Calculated properties

Task: estimate the r2SCAN+U result for the (100) surface of Ca2Fe(PO4)2·4H2O [P-1] (ending in O over H).
Answer: surface energy σ 0.53 J/m²

Task: estimate the r2SCAN result for the (001) surface of Ag2RhF5 [Cmcm] (ending in AgF2 over RhF).
Answer: surface energy σ 0.23 J/m²

Task: estimate the r2SCAN result for a (121)-oriented surface of NiZn<sub>4</sub> [I4/m] (NiZn<sub>4</sub>-terminated, with NiZn<sub>4</sub> beneath).
Answer: surface energy σ 1.05 J/m²

Task: estimate the r2SCAN result for a (100)-oriented surface of CrThS<sub>3</sub> [Pnma] (terminated by 2 S, with Th and S beneath).
Answer: surface energy σ 0.80 J/m²

Task: estimate the r2SCAN result for a (0001)-oriented surface of YNiP [P6<sub>3</sub>/mmc] (terminated by half a plane of Y, with NiP beneath).
Answer: surface energy σ 1.95 J/m²

Task: estimate the r2SCAN+rVV10 result for a (010)-oriented surface of K<sub>2</sub>MnP<sub>2</sub>S<sub>6</sub> [P2<sub>1</sub>/c] (K-terminated, with S beneath).
Answer: surface energy σ 0.25 J/m²

Task: estimate the r2SCAN result for a (100)-oriented surface of Pt<sub>3</sub>Ge<sub>2</sub> [Cmcm] (Pt<sub>3</sub>Ge<sub>2</sub>-terminated, with Pt<sub>3</sub>Ge<sub>2</sub> beneath).
Answer: surface energy σ 1.15 J/m²

Q: What does r2SCAN give for a (111)-oriented surface of NbAu [Cmme] (Nb-terminated, with Au beneath)?
A: The surface energy σ is 1.75 J/m².

Task: estimate the r2SCAN result for the (010) surface of Mn3Ni2RhP3 [Amm2] (ending in Mn over P).
Answer: surface energy σ 1.51 J/m²

Q: What does r2SCAN give for a (110)-oriented surface of Mg<sub>2</sub>RhPt [Fm-3m] (Mg<sub>2</sub>RhPt-terminated, with Mg<sub>2</sub>RhPt beneath)?
A: The surface energy σ is 1.68 J/m².

Task: estimate the r2SCAN result for the (010) surface of SrPt2S4 [P21/m] (ending in half a plane of PtS2 over SrPtS2, PtS2 and SrPtS2).
Answer: surface energy σ 0.93 J/m²

Task: estimate the r2SCAN result for a (101)-oriented surface of CaMn<sub>2</sub>P<sub>2</sub> [I4/mmm] (P-terminated, with Mn beneath).
Answer: surface energy σ 0.89 J/m²

Task: estimate the r2SCAN result for the (20-1) surface of Sr2Mg(BO3)2 [C2/m] (ending in BO over Sr).
Answer: surface energy σ 1.05 J/m²

Task: estimate the r2SCAN result for a (20-1)-oriented surface of bismuth tetroxide [C2/c] (terminated by half a plane of Bi, with 2 O beneath).
Answer: surface energy σ 0.81 J/m²

Q: What does r2SCAN give for a (001)-oriented surface of Sr<sub>2</sub>Cu<sub>2</sub>ZnO<sub>2</sub>S<sub>2</sub> [I4/mmm] (terminated by half a plane of Cu, with S beneath)?
A: The surface energy σ is 0.94 J/m².

Q: What does r2SCAN give for a (101)-oriented surface of Sc<sub>2</sub>MgPd<sub>4</sub>Al [P4/mmm] (terminated by half a plane of MgAl, with 2 Pd beneath)?
A: The surface energy σ is 1.56 J/m².

Q: What does r2SCAN give for the (11-20) surface of Y6MoO12 [R-3] (ending in Y over O)?
A: The surface energy σ is 1.28 J/m².

Q: What does r2SCAN give for the (100) surface of YHfRh2 [P4/mmm] (ending in half a plane of Rh over YHf)?
A: The surface energy σ is 1.84 J/m².

Task: estimate the r2SCAN+rVV10 result for a (100)-oriented surface of NaCl-type mercuric telluride (HgTe-terminated, with HgTe beneath).
Answer: surface energy σ 0.38 J/m²

Task: estimate the r2SCAN result for a (10-12)-oriented surface of O1-lithium titanium disulfide (S-terminated, with LiTi beneath).
Answer: surface energy σ 0.54 J/m²

Q: What does r2SCAN give for a (101)-oriented surface of HoZn<sub>3</sub> [Pnma] (HoZn-terminated, with Zn beneath)?
A: The surface energy σ is 1.46 J/m².

Task: estimate the r2SCAN+rVV10 result for a (10-12)-oriented surface of Ba<sub>3</sub>OS<sub>2</sub> [P-3m1] (Ba-terminated, with S beneath).
Answer: surface energy σ 0.44 J/m²

Q: What does r2SCAN+U+rVV10 give for the (100) surface of CrF4 [C2/c] (ending in F over F and CrF)?
A: The surface energy σ is 0.16 J/m².

Q: What does r2SCAN+U give for a (20-1)-oriented surface of mawbyite (PbFe<sub>2</sub>(AsO<sub>4</sub>)<sub>2</sub>(OH)<sub>2</sub>) (O-terminated, with O, As, H and O beneath)?
A: The surface energy σ is 0.68 J/m².

Q: What does r2SCAN give for a (010)-oriented surface of CaIr<sub>2</sub>B<sub>2</sub> [Fddd] (B-terminated, with CaIr<sub>2</sub> beneath)?
A: The surface energy σ is 2.02 J/m².

Q: What does r2SCAN give for a (103)-oriented surface of ScNi<sub>2</sub>P<sub>2</sub> [I4/mmm] (Ni-terminated, with P beneath)?
A: The surface energy σ is 1.07 J/m².

Q: What does r2SCAN give for a (100)-oriented surface of niobium dioxide [P2<sub>1</sub>/c] (O-terminated, with Nb beneath)?
A: The surface energy σ is 1.22 J/m².

Q: What does r2SCAN give for a (010)-oriented surface of magnesium diselenite [Pbcn] (Mg-terminated, with 3 O, 2 Se, 2 O, 2 O, 2 Se, 3 O, Mg and Mg beneath)?
A: The surface energy σ is 0.61 J/m².

Q: What does r2SCAN+rVV10 give for a (110)-oriented surface of SrLa<sub>3</sub>Te<sub>4</sub> [Cmmm] (terminated by half a plane of SrLa, with 2 Te beneath)?
A: The surface energy σ is 1.03 J/m².

Q: What does r2SCAN give for a (110)-oriented surface of RuRhGa<sub>2</sub> [Fm-3m] (RuRhGa<sub>2</sub>-terminated, with RuRhGa<sub>2</sub> beneath)?
A: The surface energy σ is 1.83 J/m².

Q: What does r2SCAN give for a (110)-oriented surface of TlFe<sub>2</sub>Se<sub>2</sub> [Cmcm] (Se-terminated, with Tl beneath)?
A: The surface energy σ is 0.59 J/m².

Task: estimate the r2SCAN result for a (100)-oriented surface of Gd<sub>3</sub>Ir [Pnma] (terminated by 2 Gd, with Ir beneath).
Answer: surface energy σ 1.14 J/m²